Computed values

[HSE06] monoclinic ZrO2 (space group P21/c), La on Zr's site next to Ta on Zr's site, charge +1, spin 1/2, about C1 symmetry, nucleus: Zr with 7 O at 2.01 to 2.38 Å, 2.22 Å from the atom with the most spin (remark: hardly checked against measurements for such a metal; a lower, rearranged state exists; the isotropic part is numerically unsure by about 3 MHz; the isotropic part lacks core polarization): a_iso(⁹¹Zr) = 2.04 MHz